Simulation summary

Br5 Rb2 V1 (I4mm) was studied in WC, where its net moment equals 0.25 μB per atom.
Within DFT (PBEsol), Au3 Pd4 V1 (Fmmm) is found to have a net moment of 0.00 μB per atom.
Within DFT (r2SCAN), pyrochlore Y2V2O7 (at 1.5 GPa) is found to have a net moment of 0.18 μB per atom.
N2 Ni1 O1 Pb3 (P4/mmm) was studied in DFT (PBEsol), where its net moment equals 0.08 μB per atom.
Al1 O3 Ti1 (Pnma) (+1.5% uniaxial strain along [010]) was studied in DFT (PBEsol), where its net moment equals 0.20 μB per atom.
Within DFT (PBEsol), Ga5 Ru1 U1 (P4/mmm) (+1.6% uniaxial strain along [001]) is found to have a net moment of 0.00 μB per atom.
Within hybrid DFT (HSE06), Co1 Fe3 Ni6 Pd2 (P4mm) (+1.5% biaxial strain in the (110) plane) is found to have a net moment of 1.46 μB per atom.
Cd1 Co3 O4 (R-3m) was studied in DFT (PBEsol), where its net moment equals 0.00 μB per atom.
Within vdW-DF-cx, Al1 Fe1 Sn1 (I4mm) (+2.25% biaxial strain in the (001) plane, other dimensions held) is found to have a net moment of 0.33 μB per atom.
Within WC, ScTa4Fe5 (P4/mmm) is found to have a net moment of 0.28 μB per atom.
Within PBEsol+SOC, Ir4 Mn1 (C2/m) (at 4 GPa) is found to have a net moment of 0.00 μB per atom.
Within MN15-L, FePd2Ni (P2/m) is found to have a net moment of 1.16 μB per atom.